DFT results

Ag1 In4 (#68) by DFT (PBE) -> volume 26.2 Å³ per atom
Ge1 S1 Se1, two-dimensional crystal, -1% biaxial strain in its plane by HSE06+D3(BJ) -> computed smallest direct gap 1.386 eV
Hg2 Se1 Te1 (#38), on the lattice of Cd2SeTe by MS2 -> density of states within about 0.2 eV of the Fermi level 0.319 states/eV per atom, mean Fermi velocity 7.093 10⁵ m/s
Mo1 Se2, two-dimensional crystal, -2% biaxial strain in its plane by HSE06@PBE -> ionization energy 5.36 eV